r2SCAN+rVV10 predicts that anatase TiO2 with 1 Be for Ti and 1 W for Ti in 16 formula units (lowest arrangement found, stress-free, space group P1) (remark: not checked against measurements) has a length of the shortest cell axis of 3.772 Å, a second-largest lattice parameter of 3.801 Å, a max(a, b, c) of 9.466 Å, a formula-unit volume of 33.92 Å³ and a largest deviation of an atom from its ideal position of 0.87 Å. r2SCAN+rVV10 gives wurtzite CaO with 4 Be for Ca in 16 formula units (one quasi-random cell, stress-free, space group P1) (remark: not checked against measurements; the wurtzite cell is probably only metastable; the wurtzite cell's phonons weren't tested) a length of the shortest cell axis of 3.367 Å, a second-largest lattice parameter of 3.639 Å, a max(a, b, c) of 4.545 Å, a formula-unit volume of 26.49 Å³ and a largest deviation of an atom from its ideal position of 1.33 Å.